Calculated properties

Al2MnTe4 (I-42m) was studied in r2SCAN+rVV10, where its largest spin moment within a sphere equals 4.35 μB. Within DFT-r2SCAN, CoNi3Si4Y2 (P-4m2) is found to have a largest spin moment within a sphere of 1.08 μB. Within DFT-r2SCAN, MnFeRhSi (F-43m) is found to have a largest spin moment within a sphere of 3.37 μB. AlB2Mn2Rh5 (P4/mbm) was studied in DFT-r2SCAN, where its largest spin moment within a sphere equals 4.07 μB and its best other order less best altermagnet equals -44 meV per magnetic atom.